Computed values

r2SCAN run on BaPtGe [Pnma] finished: resistivity times mean free path along worst axis = 214 ×10⁻¹⁶ Ω m²
r2SCAN+rVV10 run on InTeS2 [R-3m] finished: resistivity times mean free path along worst axis = 74.4 ×10⁻¹⁶ Ω m²
r2SCAN+rVV10 run on Bi4As3 [R-3m] finished: resistivity times mean free path along worst axis = 12.4 ×10⁻¹⁶ Ω m²
r2SCAN run on Ta2Ru5ZnB2 [P4/mbm] finished: resistivity times mean free path along worst axis = 33.9 ×10⁻¹⁶ Ω m²
r2SCAN run on Co2Rh5Ir3 [C2/m] finished: resistivity times mean free path along worst axis = 10.9 ×10⁻¹⁶ Ω m²
r2SCAN run on Mg6Rh5In [Immm] finished: resistivity times mean free path along worst axis = 24.2 ×10⁻¹⁶ Ω m²
r2SCAN run on LaY2Si6 [P6/mmm] finished: resistivity times mean free path along worst axis = 14.5 ×10⁻¹⁶ Ω m²
r2SCAN run on NiPd3P2 [Ibam] finished: resistivity times mean free path along worst axis = 16.9 ×10⁻¹⁶ Ω m²
r2SCAN run on Hf3Mn2Au [P4/mmm] finished: resistivity times mean free path along worst axis = 40.3 ×10⁻¹⁶ Ω m²
r2SCAN run on Co5Ga4Ge [P4/mmm] finished: resistivity times mean free path along worst axis = 33.1 ×10⁻¹⁶ Ω m², spin polarisation of current = 13 %
r2SCAN run on La2CoAgIn [P4/mmm] finished: resistivity times mean free path along worst axis = 24.7 ×10⁻¹⁶ Ω m²
r2SCAN run on SrRh2Al5 [Immm] finished: resistivity times mean free path along worst axis = 18.9 ×10⁻¹⁶ Ω m²
r2SCAN+rVV10 run on Au2SnBi [Pmmn] finished: resistivity times mean free path along worst axis = 13.5 ×10⁻¹⁶ Ω m²
r2SCAN run on Ba3CaAg2 [C2/m] finished: resistivity times mean free path along worst axis = 52.2 ×10⁻¹⁶ Ω m², spin polarisation of current = -10 %
r2SCAN run on Sr3Ni2Zn4 [C2/m] finished: resistivity times mean free path along worst axis = 34.8 ×10⁻¹⁶ Ω m²
r2SCAN+rVV10 run on Ce2TeSe3 [Pma2] finished: resistivity times mean free path along worst axis = 644 ×10⁻¹⁶ Ω m², spin polarisation of current = -23 %
r2SCAN run on CuZn2 [Pnma] finished: resistivity times mean free path along worst axis = 8.02 ×10⁻¹⁶ Ω m²
r2SCAN run on Hf4Zn2CN [P-3m1] finished: resistivity times mean free path along worst axis = 57.8 ×10⁻¹⁶ Ω m²
r2SCAN run on Er3CoSi3 [C2/m] finished: resistivity times mean free path along worst axis = 49.7 ×10⁻¹⁶ Ω m²
r2SCAN+rVV10 run on Sr2BiSe4 [Pbam] finished: resistivity times mean free path along worst axis = 53.1 ×10⁻¹⁶ Ω m²
r2SCAN run on LaScSi [P4/nmm] finished: resistivity times mean free path along worst axis = 31.5 ×10⁻¹⁶ Ω m², spin polarisation of current = 23 %
r2SCAN run on V5Pt4Ga [P4/mmm] finished: resistivity times mean free path along worst axis = 42.4 ×10⁻¹⁶ Ω m²
r2SCAN run on Hf5Fe4Co [P4/mmm] finished: resistivity times mean free path along worst axis = 32.4 ×10⁻¹⁶ Ω m²
r2SCAN run on Ca2Rh3PtSn4 [P-4m2] finished: resistivity times mean free path along worst axis = 26.6 ×10⁻¹⁶ Ω m²